Simulation summary

Si(100)-(2×1), with one Cl on each dimer atom, surface Cl atom (bonded to Al of the adsorbate; 2.5 Å above the adsorbate-free surface's top heavy atom) beside reacted AlMeCl2 (split into AlCl3 (with Cl from the slab, with no bond to the surface) and CH3 (on Si)), coverage 0.85 per nm² by HSE06 ΔSCF on r2SCAN+rVV10 geometries (remark: its lab check passed, but had no case like this; other products may be lower) → Cl 2p3/2 BE (vs. E_vac of the adsorbate-free surface, one-point calibration to experiment) 204.86 eV
clean (101̄0) surface of wurtzite ZnO, Cl atom (in Cl2Ti; bonded to Ti, and to 2 Zn of the surface) of the adsorbed product of the step TiCl3* → TiCl2* + Cl* (earlier: TiCl4 dissociates at its bond to Cl), coverage 0.75 per nm² by r2SCAN ΔSCF on r2SCAN+rVV10 geometries (remark: its lab check passed, but had no case like this; the product may have lower forms) → Cl 2p3/2 BE (vs. E_vac of the adsorbate-free surface, one-point calibration to experiment) 204.64 eV
bare Ta(110) surface, Cl atom (in Cl3Ta; bonded to Ta) of reacted TaCl5 (split into Cl3Ta (on Ta) and 2 × Cl (on Ta)), coverage 0.81 per nm² by RPBE ΔSCF on r2SCAN+rVV10 geometries (remark: its lab check passed, but had no case like this; other products may be lower) → Cl 2p3/2 BE (vs. EF, one-point calibration to experiment) 198.68 eV
pristine monoclinic HfO₂(1̄11), Cl atom (bonded to 2 Hf of the surface) of reacted SOCl2 (split into ClOS (on Hf and O) and Cl (on Hf)), coverage 0.76 per nm² by HSE06 ΔSCF on r2SCAN+rVV10 geometries (remark: its lab check passed, but had no case like this; other products may be lower) → Cl 2p3/2 BE (vs. E_vac of the adsorbate-free surface, one-point calibration to experiment) 203.58 eV
bare Ru(0001) surface, Cl atom (in Cl3Si; bonded to Si, and to Ru of the surface; one of 2 alike) of the adsorbed product of the step SiCl4 → SiCl3* + Cl*, coverage 0.99 per nm² by r2SCAN ΔSCF on r2SCAN+rVV10 geometries (remark: its lab check passed, but had no case like this; the product may have lower forms) → Cl 2p3/2 BE (vs. EF, one-point calibration to experiment) 199.19 eV
bare Ir(111) surface, Cl atom (bonded to Si, and to Ir of the surface) of intact adsorbed SiCl2, coverage 0.98 per nm² by PBEsol ΔSCF on r2SCAN+rVV10 geometries (remark: its lab check passed, but had no case like this; at best metastable, as a reacted form is lower) → Cl 2p3/2 BE (vs. EF, one-point calibration to experiment) 198.79 eV
bare GaAs(110), Cl atom (bonded to Cl, and to Ga of the surface) of intact adsorbed Cl2, coverage 0.74 per nm² by PBEsol ΔSCF on r2SCAN+rVV10 geometries (remark: its lab check passed, but had no case like this; at best metastable, as a reacted form is lower; less sure, as electrons probably drifted into a level that the hole pulls down) → Cl 2p3/2 BE (vs. E_vac of the adsorbate-free surface, one-point calibration to experiment) 203.83 eV